Computed values

Task: estimate the DD-PBE0 on HSE06 geometries result for Ca on Al's site next to a vacancy of Al in α-Al2O3 (R-3c) (charge -3, spin 1/2, about C1 symmetry, nucleus: O with 4 Al at 1.87 to 2.05 Å, 2.74 Å from the atom with the most spin).
Answer: a_iso(¹⁷O) -6.46 MHz, A_dip(¹⁷O) (A∥ = A_iso + 2A_dip) -5.08 MHz, ¹⁷O NQCC 1.73 MHz and ∫(ρ↑ − ρ↓) dV over the atom's Voronoi cell 0.026 electrons

Task: estimate the HSE result for the complex formed by scandium at the hafnium position and tungsten at the hafnium position (ScHf–WHf) in monoclinic hafnium(IV) oxide (P2₁/c) (charge -1, spin 1, about C1 symmetry, nucleus: O with 1 W at 1.99 Å, 1 Hf at 2.03 Å and 1 Sc at 2.17 Å, 1.99 Å from the atom with the most spin).
Answer: a_iso(¹⁷O) 0.01 MHz, A_dip(¹⁷O) (A∥ = A_iso + 2A_dip) -2.72 MHz, ¹⁷O NQCC -2.49 MHz, electric field gradient asymmetry parameter 0.59, ∫(ρ↑ − ρ↓) dV over the atom's Voronoi cell 0.062 electrons and spin-up minus spin-down p occupation in the atom's PAW sphere 0.016 electrons